Computed values

MoFe3Al6Si2 in R-3m | DFT (r2SCAN) | bulk modulus K 128 GPa
germanium dioxide in I4_1/amd, (101) facet | DFT (r2SCAN) | γ_surf 0.94 J/m²